- amorphous form of InGaZnO₄, 12 O atoms (those within 4 Å of the defect) at interstitial H (charge -1; as H on metal; nearest metals Ga at 1.7 Å, Zn at 1.7 Å, Ga at 3.0 Å, In at 3.3 Å and Ga at 3.4 Å): r2SCAN (remark: not checked against measurements; a learned potential made the glass; the structure isn't a minimum in HSE06; usually not the lowest form at this charge; without the cell's charged background, about 0.2 eV higher per unit of positive charge) average initial-state O 1s BE shift vs. the same atoms in the defect-free cell -0.13 eV